DFT results

At the PBEsol ΔSCF on r2SCAN+rVV10 geometries level, a surface Si atom (bonded to Cl and 2 Si, and to C of the adsorbate; 1.8 Å below the adsorbate-free surface's top heavy atom) beside reacted butanal (inserted into a surface Si-Si bond) on silicon (100) surface in the 2×1 reconstruction with one chlorine atom bonded to each dimer atom (adsorbed at a surface density of 0.85 × 10¹⁴ per cm²) (remark: other products may be lower) shows a core-level Si 2p3/2 binding energy (from the vacuum level of the adsorbate-free surface, calibrated to one measured line) of 105.73 eV and a core-level Si 2p3/2 binding-energy shift (relative to the substrate's own line) of 0.72 eV.